Simulation summary

B2 titanium aluminide
functional: MACE-MPA-0 (machine-learned potential)
volume: 16.4 Å³ per atom